Task: estimate the r2SCAN+rVV10 result for the polar Pca2₁ phase of Hf₀.₅Zr₀.₅O₂ with 6.25 cat.% Mg and compensating vacancies on 3.12% of O sites (stress-free, one quasi-random Hf15Zr15Mg2O62 cell, single domain, axis 1 the long one and 3 along the polarization as counted from fluorite) (remark: not checked against measurements).
Answer: piezoelectric constant e33 -0.79 C/m², piezoelectric constant e31 -0.64 C/m², piezoelectric constant e32 -1.15 C/m², piezoelectric constant e15 0.01 C/m² and piezoelectric constant e24 0.72 C/m²

Task: estimate the DFT-LDA result for polar orthorhombic (Pca2_1) ZrO₂, Ce on 12.5% of cation sites, dopants filling adjacent cation planes in turn, planes normal to the polar phase's c axis (stress-free, Zr28Ce4O64 cell, single domain, axis 1 the long one and 3 along the polarization as counted from fluorite) (remark: not checked against measurements).
Answer: piezoelectric constant e33 -1.93 C/m², piezoelectric constant e31 -0.61 C/m², piezoelectric constant e32 -1.84 C/m², piezoelectric constant e15 0.00 C/m² and piezoelectric constant e24 0.78 C/m²

Q: What does DFT-LDA give for wurtzite GaN with 8.33% In on the cation sublattice ((0001) film at +3% biaxial strain, one quasi-random Ga44In4N48 cell, single domain) (remark: not checked against measurements)?
A: The piezoelectric constant e33 is 1.22 C/m², the piezoelectric constant e31 is -0.20 C/m², the piezoelectric constant e15 is -0.18 C/m² and the piezoelectric constant e31,f of a clamped film is -0.53 C/m².

Task: estimate the HSE06 hybrid DFT result for the polar Pca2₁ phase of HfO₂ with 12.5 cat.% Bi and compensating vacancies on 3.12% of O sites (stress-free, one quasi-random Hf28Bi4O62 cell, single domain, axis 1 the long one and 3 along the polarization as counted from fluorite) (remark: not checked against measurements).
Answer: piezoelectric constant e33 -1.49 C/m², piezoelectric constant e31 -2.40 C/m², piezoelectric constant e32 -1.51 C/m², piezoelectric constant e15 -0.52 C/m² and piezoelectric constant e24 0.42 C/m²

Task: estimate the r2SCAN+rVV10 result for wurtzite Al0.67Sc0.33N with La on 8.33% of the cation sites ((0001) film at +1% biaxial strain, one quasi-random Al28Sc16La4N48 cell, single domain) (remark: not checked against measurements).
Answer: piezoelectric constant e33 2.63 C/m², piezoelectric constant e31 -0.62 C/m², piezoelectric constant e15 -0.36 C/m² and piezoelectric constant e31,f of a clamped film -2.23 C/m²

Task: estimate the HSE06 hybrid DFT result for wurtzite-structure ZnS (stress-free, single domain) (remark: not checked against measurements).
Answer: piezoelectric constant e33 0.16 C/m², piezoelectric constant e31 -0.13 C/m², piezoelectric constant e15 -0.10 C/m² and piezoelectric constant e31,f of a clamped film -0.18 C/m²

Q: What does r2SCAN+rVV10 give for wurtzite GaN with Sr on 4.17% of the cation sites and Zr on 4.17% of the cation sites (stress-free, one quasi-random Ga44Sr2Zr2N48 cell, single domain) (remark: not checked against measurements)?
A: The piezoelectric constant e33 is 0.98 C/m², the piezoelectric constant e31 is -0.45 C/m², the piezoelectric constant e15 is -0.33 C/m² and the piezoelectric constant e31,f of a clamped film is -0.75 C/m².

Q: What does r2SCAN meta-GGA give for the polar Pca2₁ phase of HfO₂ with 3.12 cat.% Sr and compensating vacancies on 1.56% of O sites (stress-free, one quasi-random Hf31SrO63 cell, single domain, axis 1 the long one and 3 along the polarization as counted from fluorite) (remark: not checked against measurements)?
A: The piezoelectric constant e33 is -1.26 C/m², the piezoelectric constant e31 is -1.74 C/m², the piezoelectric constant e32 is -1.54 C/m², the piezoelectric constant e15 is -0.31 C/m² and the piezoelectric constant e24 is 0.54 C/m².

Q: What does DFT (PBEsol) give for wurtzite AlN co-doped with Mg (16.7% of cation sites) and Ta (8.33% of cation sites) ((0001) film at -1% biaxial strain, one quasi-random Al36Mg8Ta4N48 cell, single domain) (remark: not checked against measurements)?
A: The piezoelectric constant e33 is 1.64 C/m², the piezoelectric constant e31 is -0.65 C/m², the piezoelectric constant e15 is -0.37 C/m² and the piezoelectric constant e31,f of a clamped film is -1.29 C/m².

Q: What does HSE06 hybrid DFT give for wurtzite Ga0.75Sc0.25N with O on 6.25% of the anion sites and compensating vacancies on 2.08% of the cation sites (stress-free, one quasi-random Ga35Sc12N45O3 cell, single domain) (remark: not checked against measurements)?
A: The piezoelectric constant e33 is 1.47 C/m², the piezoelectric constant e31 is -0.56 C/m², the piezoelectric constant e15 is -0.26 C/m² and the piezoelectric constant e31,f of a clamped film is -1.22 C/m².

Q: What does DFT (PBEsol) give for wurtzite AlN with Y on 33.3% of the cation sites ((0001) film at +1% biaxial strain, one quasi-random Al32Y16N48 cell, single domain) (remark: not checked against measurements)?
A: The piezoelectric constant e33 is 2.41 C/m², the piezoelectric constant e31 is -0.77 C/m², the piezoelectric constant e15 is -0.34 C/m² and the piezoelectric constant e31,f of a clamped film is -2.18 C/m².

Q: What does DFT (PBEsol) give for the polar Pca2₁ phase of ZrO₂ with 6.25 cat.% La and compensating vacancies on 1.56% of O sites ((001) film at 0% biaxial strain, one quasi-random Zr30La2O63 cell, single domain, axis 1 the long one and 3 along the polarization as counted from fluorite) (remark: not checked against measurements)?
A: The piezoelectric constant e33 is -1.57 C/m², the piezoelectric constant e31 is -1.49 C/m², the piezoelectric constant e32 is -1.77 C/m², the piezoelectric constant e15 is -0.28 C/m² and the piezoelectric constant e24 is 0.72 C/m².

Q: What does r2SCAN meta-GGA give for polar orthorhombic (Pca21) Hf0.5Zr0.5O2 with Al on 6.25% of the cation sites and compensating vacancies on 1.56% of the O sites ((111) film at -2% biaxial strain, one quasi-random Hf15Zr15Al2O63 cell, single domain, axis 1 the long one and 3 along the polarization as counted from fluorite) (remark: not checked against measurements; the polar phase is strongly distorted)?
A: The piezoelectric constant e33 is -0.96 C/m², the piezoelectric constant e31 is -0.32 C/m², the piezoelectric constant e32 is -1.56 C/m², the piezoelectric constant e15 is 0.01 C/m² and the piezoelectric constant e24 is 2.53 C/m².

Q: What does DFT (PBEsol) give for Hf₀.₅Zr₀.₅O₂:(La,P) in the polar Pca2₁ phase, on 6.25% and 6.25% of cation sites respectively (stress-free, one quasi-random Hf14Zr14La2P2O64 cell, single domain, axis 1 the long one and 3 along the polarization as counted from fluorite) (remark: not checked against measurements; the polar phase is strongly distorted; a more distorted form of the stress-free polar phase is lower; functionals disagree widely)?
A: The piezoelectric constant e33 is -1.51 C/m².

Task: estimate the DFT-LDA result for polar orthorhombic (Pca21) HfO2 with Al on 12.5% of the cation sites and compensating vacancies on 3.12% of the O sites, with the dopants filling adjacent cation planes in turn, normal to the polar phase's a axis (stress-free, Hf28Al4O62 cell, single domain, axis 1 the long one and 3 along the polarization as counted from fluorite) (remark: not checked against measurements).
Answer: piezoelectric constant e33 -3.04 C/m², piezoelectric constant e31 -2.41 C/m², piezoelectric constant e32 -2.13 C/m², piezoelectric constant e15 -0.53 C/m² and piezoelectric constant e24 0.64 C/m²

Task: estimate the DFT-LDA result for wurtzite GaN co-doped with Ca (8.33% of cation sites) and Hf (8.33% of cation sites) (stress-free, one quasi-random Ga40Ca4Hf4N48 cell, single domain) (remark: not checked against measurements).
Answer: piezoelectric constant e33 1.17 C/m², piezoelectric constant e31 -0.50 C/m², piezoelectric constant e15 -0.34 C/m² and piezoelectric constant e31,f of a clamped film -0.94 C/m²

Q: What does r2SCAN meta-GGA give for ZrO₂:(Lu,Ta) in the polar Pca2₁ phase, on 12.5% and 12.5% of cation sites respectively (stress-free, one quasi-random Zr24Lu4Ta4O64 cell, single domain, axis 1 the long one and 3 along the polarization as counted from fluorite) (remark: not checked against measurements)?
A: The piezoelectric constant e33 is -1.57 C/m², the piezoelectric constant e31 is -2.32 C/m², the piezoelectric constant e32 is -1.88 C/m², the piezoelectric constant e15 is -0.37 C/m² and the piezoelectric constant e24 is 0.73 C/m².

Task: estimate the r2SCAN meta-GGA result for the polar Pca2₁ phase of ZrO₂ with 6.25 cat.% Ba and compensating vacancies on 3.12% of O sites ((111) film at 0% biaxial strain, one quasi-random Zr30Ba2O62 cell, single domain, axis 1 the long one and 3 along the polarization as counted from fluorite) (remark: not checked against measurements).
Answer: piezoelectric constant e33 -1.57 C/m², piezoelectric constant e31 -1.88 C/m², piezoelectric constant e32 -2.38 C/m², piezoelectric constant e15 -0.46 C/m² and piezoelectric constant e24 0.50 C/m²

Task: estimate the r2SCAN meta-GGA result for the polar Pca2₁ phase of Hf₀.₅Zr₀.₅O₂ with 6.25 cat.% Y and compensating vacancies on 1.56% of O sites ((001) film at +1% biaxial strain, one quasi-random Hf15Zr15Y2O63 cell, single domain, axis 1 the long one and 3 along the polarization as counted from fluorite) (remark: not checked against measurements).
Answer: piezoelectric constant e33 -1.56 C/m², piezoelectric constant e31 -2.19 C/m², piezoelectric constant e32 -1.67 C/m², piezoelectric constant e15 -0.40 C/m² and piezoelectric constant e24 0.55 C/m²

Task: estimate the HSE06 hybrid DFT result for wurtzite Al₀.₇₅Sc₀.₂₅N co-doped with Zn (2.08% of cation sites) and Hf (2.08% of cation sites) (stress-free, one quasi-random Al34Sc12HfZnN48 cell, single domain) (remark: not checked against measurements).
Answer: piezoelectric constant e33 2.25 C/m², piezoelectric constant e31 -0.69 C/m², piezoelectric constant e15 -0.27 C/m² and piezoelectric constant e31,f of a clamped film -1.89 C/m²

Q: What does DFT (PBEsol) give for wurtzite Al0.83Sc0.17N with Lu on 8.33% of the cation sites (stress-free, one quasi-random Al36Sc8Lu4N48 cell, single domain) (remark: not checked against measurements)?
A: The piezoelectric constant e33 is 2.28 C/m², the piezoelectric constant e31 is -0.75 C/m², the piezoelectric constant e15 is -0.29 C/m² and the piezoelectric constant e31,f of a clamped film is -2.02 C/m².

Task: estimate the r2SCAN+rVV10 result for wurtzite GaN with Ca on 12.5% of the cation sites and Si on 12.5% of the cation sites (stress-free, one quasi-random Ga36Ca6Si6N48 cell, single domain) (remark: not checked against measurements).
Answer: piezoelectric constant e33 0.86 C/m², piezoelectric constant e31 -0.37 C/m², piezoelectric constant e15 -0.34 C/m² and piezoelectric constant e31,f of a clamped film -0.65 C/m²

Task: estimate the DFT-LDA result for polar orthorhombic (Pca21) Hf0.5Zr0.5O2 with La on 6.25% of the cation sites and compensating vacancies on 1.56% of the O sites ((001) film at +1% biaxial strain, one quasi-random Hf15Zr15La2O63 cell, single domain, axis 1 the long one and 3 along the polarization as counted from fluorite) (remark: not checked against measurements).
Answer: piezoelectric constant e33 -1.88 C/m², piezoelectric constant e31 -1.59 C/m², piezoelectric constant e32 -1.62 C/m², piezoelectric constant e15 -0.31 C/m² and piezoelectric constant e24 0.61 C/m²

Task: estimate the DFT (PBEsol) result for the polar Pca2₁ phase of Hf₀.₅Zr₀.₅O₂ with 6.25 cat.% Ga and compensating vacancies on 1.56% of O sites ((111) film at 0% biaxial strain, one quasi-random Hf15Zr15Ga2O63 cell, single domain, axis 1 the long one and 3 along the polarization as counted from fluorite) (remark: not checked against measurements).
Answer: piezoelectric constant e33 -1.23 C/m², piezoelectric constant e31 -1.37 C/m², piezoelectric constant e32 -1.54 C/m², piezoelectric constant e15 -0.24 C/m² and piezoelectric constant e24 0.91 C/m²

Task: estimate the r2SCAN+rVV10 result for o-ZrO₂ (Pca2₁, polar) ((111) film at +1% biaxial strain, single domain, axis 1 the long one and 3 along the polarization as counted from fluorite) (remark: not checked against measurements).
Answer: piezoelectric constant e33 -1.57 C/m², piezoelectric constant e31 -2.03 C/m², piezoelectric constant e32 -1.96 C/m², piezoelectric constant e15 -0.32 C/m² and piezoelectric constant e24 0.74 C/m²

Task: estimate the DFT (PBEsol) result for wurtzite ZnO with 16.7% Mg on the cation sublattice ((0001) film at +2% biaxial strain, one quasi-random Zn40Mg8O48 cell, single domain) (remark: not checked against measurements).
Answer: piezoelectric constant e33 1.65 C/m², piezoelectric constant e31 -0.50 C/m², piezoelectric constant e15 -0.40 C/m² and piezoelectric constant e31,f of a clamped film -1.51 C/m²

Task: estimate the DFT (PBEsol) result for the polar Pca2₁ phase of Hf₀.₅Zr₀.₅O₂ with 3.12 cat.% Cd and compensating vacancies on 1.56% of O sites (stress-free, one quasi-random Zr16Hf15CdO63 cell, single domain, axis 1 the long one and 3 along the polarization as counted from fluorite) (remark: not checked against measurements).
Answer: piezoelectric constant e33 -1.26 C/m², piezoelectric constant e31 -1.30 C/m², piezoelectric constant e32 -1.52 C/m², piezoelectric constant e15 -0.18 C/m² and piezoelectric constant e24 0.68 C/m²

Q: What does DFT (PBEsol) give for charge-compensated Mo-doped polar orthorhombic ZrO₂ (Pca2_1) with Mo on 6.25% and vacancies on 3.12% of the cation sites (stress-free, one quasi-random Zr29Mo2O64 cell, single domain, axis 1 the long one and 3 along the polarization as counted from fluorite) (remark: not checked against measurements)?
A: The piezoelectric constant e33 is -1.80 C/m², the piezoelectric constant e31 is -2.64 C/m², the piezoelectric constant e32 is -2.05 C/m², the piezoelectric constant e15 is -0.37 C/m² and the piezoelectric constant e24 is 0.66 C/m².

Q: What does DFT (PBEsol) give for the polar Pca2₁ phase of ZrO₂ with 12.5 cat.% La and compensating vacancies on 3.12% of O sites ((001) film at +2% biaxial strain, one quasi-random Zr28La4O62 cell, single domain, axis 1 the long one and 3 along the polarization as counted from fluorite) (remark: not checked against measurements; the polar phase is strongly distorted)?
A: The piezoelectric constant e33 is -0.68 C/m², the piezoelectric constant e31 is -1.66 C/m², the piezoelectric constant e32 is -1.88 C/m², the piezoelectric constant e15 is -0.04 C/m² and the piezoelectric constant e24 is 0.91 C/m².

Task: estimate the r2SCAN+rVV10 result for wurtzite AlN with Sc on 33.3% of the cation sites ((0001) film at +1% biaxial strain, one quasi-random Al32Sc16N48 cell, single domain) (remark: not checked against measurements).
Answer: piezoelectric constant e33 2.90 C/m², piezoelectric constant e31 -0.74 C/m², piezoelectric constant e15 -0.18 C/m² and piezoelectric constant e31,f of a clamped film -2.83 C/m²

Task: estimate the DFT-LDA result for ZrO₂:(Y,Ta) in the polar Pca2₁ phase, on 3.12% and 3.12% of cation sites respectively (stress-free, one quasi-random Zr30YTaO64 cell, single domain, axis 1 the long one and 3 along the polarization as counted from fluorite) (remark: not checked against measurements).
Answer: piezoelectric constant e33 -1.79 C/m², piezoelectric constant e31 -1.27 C/m², piezoelectric constant e32 -1.70 C/m², piezoelectric constant e15 -0.18 C/m² and piezoelectric constant e24 0.79 C/m²

Task: estimate the DFT (PBEsol) result for polar orthorhombic (Pca21) Hf0.5Zr0.5O2 with Gd on 6.25% of the cation sites and F on 3.12% of the anion sites (stress-free, one quasi-random Hf15Zr15Gd2O62F2 cell, single domain, axis 1 the long one and 3 along the polarization as counted from fluorite) (remark: not checked against measurements).
Answer: piezoelectric constant e33 -1.41 C/m², piezoelectric constant e31 -1.48 C/m², piezoelectric constant e32 -1.54 C/m², piezoelectric constant e15 -0.24 C/m² and piezoelectric constant e24 0.72 C/m²